First-principles data

r²SCAN gives F substituting for N (F_N) in rock-salt hafnium mononitride (1 out of 16) a substitution energy of 1.39 eV.
LDA predicts that Sn substituting for Al (Sn_Al) (site 1 of 4) in ordered AlP0.25As0.75 (space group R3m) (+3% (0001) biaxial strain ({111} of the parent cubic lattice), 1 out of 16 replaced) (remark: doubtful: it includes the strain energy of another functional's geometry) has a substitution energy of 1.36 eV.
GGA-PBE predicts that S substituting for C in TiAlC2 (space group R-3m) (1 in 14) has a substitution energy of -2.08 eV.
PBE+rVV10L gives P substituting for S (P_S) (next to 1 Sn and 2 Zr) in ZrSnS4 (space group Imma) (1 out of 16) (remark: doubtful: it includes the strain energy of another functional's geometry) a substitution energy of 2.37 eV.
PBEsol+D3(BJ) predicts that Br substituting for S (Br_S) (site 1 of 2) in 4H-tin(IV) sulfide (1 out of 16) (remark: doubtful: it includes the strain energy of another functional's geometry) has a substitution energy of -0.03 eV.
GGA-PBE predicts that F substituting for O (F_O) in SnOS (space group P2_13) (1 out of 16) has a substitution energy of -1.17 eV.
GGA-PBE gives Li substituting for Na in rock-salt NaF (space group Fm-3m) (1 in 16) (remark: doubtful: it includes the strain energy of another functional's geometry) a substitution energy of -0.15 eV.
GGA-PBEsol predicts that Te substituting for S (Te_S) in a sheet of Hf3Se5S (1 out of 4) has a substitution energy of 1.27 eV.